Computed values

compound; system; functional; remark; result
clean W(110); "reaction HfI4 → HfI3* + I* at a full inhibitor layer of pyridine (bound by pyridine → C5H4N* + ½ H2; 4.7 per nm²), less one molecule per cell,, 1.48 nm² slab cell, gas phase at 10 Pa"; transition-state theory on rev-vdW-DF2//r2SCAN+rVV10; "not checked against measurements; from a constrained structure, not a true saddle; the inhibitors move aside, over an unknown barrier; the rate leaves out the wait in a deeper state, so may be far too fast; the top may be a constrained point on the way into the layer; with estimated vibrations"; "activation energy for reaction out of the adsorbed state from the Arrhenius equation at 250 °C 0.26 eV; log10 of the forward rate constant from the adsorbed state (s⁻¹) at 250 °C 10.6"
α-cristobalite SiO₂(101) with a surface NH₂ density of 4.9 nm⁻²; tricarbonyl(trimethylenemethane)ruthenium adsorbed, 1.63 nm² surface unit cell; transition-state theory on ωB97M-V//r2SCAN+rVV10; "not checked against measurements; the slab has a lower form; the surface is metastable, as it has a lower form"; "activation energy for molecular desorption from the Arrhenius equation at 250 °C 0.48 eV; log10 k_des (k_des in s⁻¹) for desorption of the intact molecule at 150 °C 11.1; log10 k_des (k_des in s⁻¹) for desorption of the intact molecule at 250 °C 12.3; log10 k_des (k_des in s⁻¹) for desorption of the intact molecule at 350 °C 13.0"
clean Cu(111); "reaction Ru(tmm)(CO)3 → Ru(CO)3* + tmm* (Ru(tmm)(CO)3 = tricarbonyl(trimethylenemethane)ruthenium) at a full inhibitor layer of isopropanol (bound by iPrOH → C3H7O* + ½ H2; 3.4 per nm²), less one molecule per cell,, 1.48 nm² slab cell, gas phase at 10 Pa"; transition-state theory on optB88-vdW//r2SCAN+rVV10; "not checked against measurements; from a constrained structure, not a true saddle; the inhibitors move aside, over an unknown barrier; the product can fall back, so it assumes a further step that takes 1 s; the top may be a constrained point on the way into the layer; with estimated vibrations"; "log10 of the net rate per site in s⁻¹ at 150 °C, for this reaction in the absence of competing ones -11.0; log10 of the net rate per site in s⁻¹ at 250 °C, for this reaction in the absence of competing ones -11.5; log10 of the net rate per site in s⁻¹ at 350 °C, for this reaction in the absence of competing ones -11.7"
clean Ru(0001); "reaction Ru(EtCp)2 → C14H17Ru* + H* (by C-H scission; Ru(EtCp)2 = bis(ethylcyclopentadienyl)ruthenium) at a full inhibitor layer of acetone (bound by acetone → C3H5O* + ½ H2; 4.4 per nm²), less one molecule per cell,, 1.57 nm² surface unit cell"; optB88-vdW//r2SCAN+rVV10; "not checked against measurements; the inhibitors move aside, over an unknown barrier"; reaction energy from the separated reactants to the adsorbed products -0.72 eV
bare TiN(100) slab; "reaction Si2Cl6 → Si(SiCl3)Cl2* + Cl* at a full inhibitor layer of butanethiol (bound by BuSH → C4H9S* + ½ H2; 5.6 per nm²), less one molecule per cell,, 1.78 nm² slab cell, gas phase at 10 Pa"; transition-state theory on rev-vdW-DF2//r2SCAN+rVV10; "not checked against measurements; a product has no bond to the surface, and might desorb; from a constrained structure, not a true saddle; includes a rearrangement of the surface; other bonds change too; the inhibitors move aside, over an unknown barrier; the reference layer relaxed to a lower form; the top may be a constrained point on the way into the layer; with estimated vibrations"; log10(k_−1/s⁻¹) for the reverse step at 400 °C 5.2
amorphous Al2O3 with 7.2 OH per nm², carrying the product of O-H* + RuCpEt(CO)2 → O-RuEt(CO)2* + CpH; reaction RuEt(CO)2* + H2 → RuH(CO)2* + C2H6, 1.11 nm² surface unit cell; optB88-vdW//r2SCAN+rVV10; "not checked against measurements; a higher saddle may lie on the way; one patch of a glass that a learned potential made; the precursor's own reaction is doubtful; the slab has a lower form"; "activation barrier relative to the adsorbed state 0.72 eV; energy of the transition state with respect to the separated reactants 0.63 eV"
amorphous HfO₂ surface bearing 6.7 OH groups per nm²; "tetrakis(dimethylamido)hafnium adsorbed on a full inhibitor layer of HCOOH (bound by HCOOH + OH* → CHO2* + H2O; 6.7 per nm²), less one molecule per cell,, 1.19 nm² surface unit cell"; ωB97M-V//r2SCAN+rVV10; "not checked against measurements; one patch of a glass that a learned potential made"; E_ads of the molecule (negative = bound) -1.37 eV
wurtzite-type CoO(0001) surface with a bridging OH coverage of 5.7 nm⁻² (model of the native oxide of Co); "reaction Ru(tmm)(CO)3 → C7H5O3Ru* + H* (by C-H scission, and then H2O leaves to the gas; Ru(tmm)(CO)3 = tricarbonyl(trimethylenemethane)ruthenium) at a full inhibitor layer of ethanol (bound by EtOH + OH* → C2H5O* + H2O; 5.7 per nm²), less one molecule per cell,, 1.40 nm² slab cell, gas phase at 10 Pa"; transition-state theory on HSE06-D3(BJ)//r2SCAN+rVV10; "not checked against measurements; from a constrained structure, not a true saddle; the inhibitors move aside, over an unknown barrier; with estimated vibrations"; "activation energy for reaction out of the adsorbed state from the Arrhenius equation at 250 °C 2.33 eV; log10 of the forward rate constant from the adsorbed state (s⁻¹) at 250 °C -9.5; log10 of the reaction probability at 250 °C -24.2"
Si₀.₅Ge₀.₅(100) whose mixed Si-Ge dimers bear OH on Si and H on Ge, on alternating sides of the row; "reaction O-[C3H9Si]* + Hf(NMe2)4 → O-Hf(NMe2)3* + [C3H9Si]NMe2 (Hf(NMe2)4 = tetrakis(dimethylamido)hafnium) at a full inhibitor layer of (dimethylamino)trimethylsilane (bound by SiMe3(NMe2) + H* → SiC3H9* + C2H7N; 3.3 per nm²), 1.22 nm² slab cell, gas phase at 10 Pa"; transition-state theory on rev-vdW-DF2//r2SCAN+rVV10; "not checked against measurements; from a constrained structure, not a true saddle; one random arrangement of the alloy; the final products' energy is unknown; with estimated vibrations"; "log10 of the net rate per site in s⁻¹ at 150 °C, for this reaction in the absence of competing ones -41.9; log10 of the net rate per site in s⁻¹ at 250 °C, for this reaction in the absence of competing ones -35.1; log10 of the net rate per site in s⁻¹ at 350 °C, for this reaction in the absence of competing ones -30.5"
clean Mo(110); "reaction MoCp2H2 → MoH(C5H5)2* + H* (MoCp2H2 = bis(cyclopentadienyl)dihydridomolybdenum) at a full inhibitor layer of acetic acid (bound by AcOH → C2H3O* + O* + ½ H2; 3.9 per nm²), 1.54 nm² surface unit cell"; rev-vdW-DF2//r2SCAN+rVV10; "not checked against measurements; a higher saddle may lie on the way; a spectator ligand has slipped on or left its metal"; activation barrier relative to the adsorbed state 0.88 eV